Computed values

Formula & Symmetry & Theory & Result \\
\hline
10^19.9 cm⁻³ Al-doped germanium grown at a temperature of 850 °C & - & VASP (PBEsol with hybrid band edges) & log₁₀(p/cm⁻³) 19.90; log₁₀ of the concentration of compensating charges in cm⁻³ 12.84 \\
Al9Mg7Cu9Te25 & P1 & r2SCAN meta-GGA & density ρ 4.77 g cm⁻³; decomposition energy (negative if stable) 19 meV per atom; cohesion energy 3.31 eV/atom \\